Simulation summary

| Compound | Theory | Remark | log₁₀ of the forward rate constant kf (s⁻¹) at 200 °C | log₁₀ of the forward rate constant kf (s⁻¹) at 300 °C | log₁₀ of the forward rate constant kf (s⁻¹) at 400 °C | log10 of the reverse rate constant in s⁻¹ at 300 °C, per site at unit coverages | log10 of the reaction probability per incident gas molecule at 300 °C |
|---|---|---|---|---|---|---|---|
| CH3CH2CH3* dissociation to CH3CH2CH2* + H* at the (211) surface of iridium | harmonic transition-state theory on r²SCAN+rVV10//rev-vdW-DF2 | the same calculation in rev-vdW-DF2 missed its lab check on barriers | 10.6 | 10.9 | 11.1 | 2.8 | 0.0 |